First-principles data

| crystal | system | method | remark | result |
|---|---|---|---|---|
| (Ga + Sb)-doped rutile TiO$_{2}$ (8-f.u. cell, Ti sites substituted with 1 Ga and 1 Sb) | lowest arrangement found, stress-free, space group Imm2, the ideal rutile cell's axes a ≤ b, single domain at 0 K and fixed strain | r2SCAN+rVV10 with PBEsol's Born charges and ε∞ | this method missed its lab check; the cell is polar, so this may be a frozen ferroelectric's response; undoped rutile TiO2 comes out much too soft | orientationally averaged static dielectric constant 143; ε$_{s}$ along a 151; static dielectric constant along b 151; static permittivity ε$_{c}$ 125 |
| HfO$_{2}$ (Pca2₁) | (111) film at -1% biaxial strain | DFT-r2SCAN | not checked against measurements | average clamped static dielectric constant 20.9; film k value (static, out-of-plane, fixed strain) 21.7; orientationally averaged ε$_{∞}$ 4.72; static k value along the long a-axis at fixed strain 18.6; static dielectric constant along b at fixed strain 22.8; static dielectric tensor component ε$_{33}$ at fixed strain, with 3 along the polar axis c 21.3 |
| polar orthorhombic (Pca21) ZrO2 with La on 3.12% of the cation sites, Al on 3.12% of the cation sites and compensating vacancies on 1.56% of the O sites | stress-free, one quasi-random Zr30LaAlO63 cell | DFT (LDA) | - | average clamped static dielectric constant 24.8; static k value along the long a-axis at fixed strain 21.9; static dielectric constant along b at fixed strain 25.8; static dielectric tensor component ε$_{33}$ at fixed strain, with 3 along the polar axis c 26.7 |
| anatase TiO$_{2}$:Al (2 Al replacing Ti, 1 O vacancy, 24-formula-unit cell) | lowest arrangement found, stress-free, space group P2/m, the ideal anatase cell's axes a ≤ b, single domain at 0 K and fixed strain | DFT-PBEsol | the same calculation in r2SCAN+rVV10 missed its lab check | orientationally averaged static dielectric constant 43.0; ε$_{s}$ along a 45.3; static dielectric constant along b 58.2; static permittivity ε$_{c}$ 25.4 |
| orthorhombic Pca2_1 HfO$_{2}$ with Al and Ti on 6.25% and 3.12% of the cation sites and compensating V_O on 1.56% of the O sites | stress-free, one quasi-random Hf29Al2TiO63 cell | DFT-HSE06 | - | average clamped static dielectric constant 24.3; static k value along the long a-axis at fixed strain 18.8; static dielectric constant along b at fixed strain 25.3; static dielectric tensor component ε$_{33}$ at fixed strain, with 3 along the polar axis c 28.8 |
| anatase TiO$_{2}$:Er (2 Er replacing Ti, 1 O vacancy, 16-formula-unit cell) | lowest arrangement found, stress-free, space group P1, the ideal anatase cell's axes a ≤ b, single domain at 0 K and fixed strain | DFT-PBEsol | the same calculation in r2SCAN+rVV10 missed its lab check; the anatase cell is probably only metastable; functionals disagree on whether it's polar; the cell is polar, so this may be a frozen ferroelectric's response | orientationally averaged static dielectric constant 43.0; ε$_{s}$ along a 55.8; static dielectric constant along b 47.8; static permittivity ε$_{c}$ 25.3 |
| rutile TiO2 | (001) film strained 25% of the way to the lattice of WO2, space group I-4, the ideal rutile cell's axes a ≤ b, single domain at 0 K and fixed strain | DFT-PBEsol | the same calculation in r2SCAN+rVV10 missed its lab check; undoped rutile TiO2 comes out much too soft | orientationally averaged static dielectric constant 227; out-of-plane static κ 381; ε$_{s}$ along a 149; static dielectric constant along b 149; static permittivity ε$_{c}$ 381 |
| polar Pca2₁ HfO$_{2}$ containing Sr on 3.12% of cation sites together with compensating O-site vacancies on 1.56% of O sites | (111) film at +2% biaxial strain, one quasi-random Hf31SrO63 cell | DFT-r2SCAN | not checked against measurements | average clamped static dielectric constant 24.5; film k value (static, out-of-plane, fixed strain) 22.7; orientationally averaged ε$_{∞}$ 4.64; static k value along the long a-axis at fixed strain 20.9; static dielectric constant along b at fixed strain 26.1; static dielectric tensor component ε$_{33}$ at fixed strain, with 3 along the polar axis c 26.4 |
| tetragonal (P42/nmc) ZrO2 with S on 6.25% of the anion sites | stress-free, Zr32O60S4 cell | DFT (LDA) | the same calculation in r2SCAN+rVV10 missed its lab check; the tetragonal cell is distorted, and is tetragonal only on average | average clamped static dielectric constant 32.1; lowest principal static κ at fixed strain 22.0; intermediate principal static κ at fixed strain 35.1; largest principal static dielectric constant at fixed strain 39.2 |
| perovskite-structured LaScO$_{3}$ | (111) film at +2% biaxial strain, space group P21/c, pseudocubic axes a ≤ b ≤ c, single domain at 0 K and fixed strain | DFT (LDA) | not checked against measurements | orientationally averaged static dielectric constant 31.9; out-of-plane static κ 31.2; ε$_{s}$ along a 30.9; static dielectric constant along b 30.9; static permittivity ε$_{c}$ 33.9 |
| monoclinic (P21/c) ZrO2 with Ga on 12.5% of the cation sites and compensating vacancies on 3.12% of the O sites | clamped to the polar phase's (001) plane at -2% biaxial strain, in its own lowest orientation, one quasi-random Zr28Ga4O62 cell | DFT-r2SCAN | not checked against measurements | average clamped static dielectric constant 19.3; static ε^S$_{33}$ in the film frame, long axis along the normal and twofold axis in the plane 17.0; orientationally averaged ε$_{∞}$ 4.78; lowest principal static κ at fixed strain 16.6; intermediate principal static κ at fixed strain 20.0; largest principal static dielectric constant at fixed strain 21.3 |
| polar Pca2₁ HfO$_{2}$ containing Gd on 6.25% of cation sites together with compensating O-site vacancies on 1.56% of O sites | (111) film at +1% biaxial strain, one quasi-random Hf30Gd2O63 cell | DFT-PBEsol | not checked against measurements | average clamped static dielectric constant 23.8; film k value (static, out-of-plane, fixed strain) 22.8; orientationally averaged ε$_{∞}$ 5.08; static k value along the long a-axis at fixed strain 20.7; static dielectric constant along b at fixed strain 25.7; static dielectric tensor component ε$_{33}$ at fixed strain, with 3 along the polar axis c 25.0 |